When an isolated Ru solute atom in orthorhombic ordered W0.5Mo0.5 (Cmmm) is calculated with r2SCAN meta-GGA, the enthalpy of solution of Ru substituting for Mo is 0.72 eV, the Mo-site substitutional solution enthalpy of Ru at solute saturation is 0.79 eV, the misfit volume of substitutional ruthenium on the molybdenum sublattice is -1.8 Å3 and the binding energy between a vacancy and substitutional ruthenium on the molybdenum site is 0.42 eV.